Simulation summary

The (115) surface of Na3Pd13Si2 [P4/mmm] was studied in DFT (r2SCAN), where its surface energy equals 1.17 J/m2.
The (21-30) surface of strontium carbodiimide [P63/mmc] was studied in DFT (r2SCAN), where its surface energy equals 0.64 J/m2.
Within r²SCAN+rVV10, the (331) surface of In2LiNi [Fm-3m] (spin-unpolarized) is found to have a surface energy of 1.03 J/m2.
The (100) surface of Mg13Hg4Al12 [I-43m] was studied in DFT (r2SCAN), where its surface energy equals 0.65 J/m2.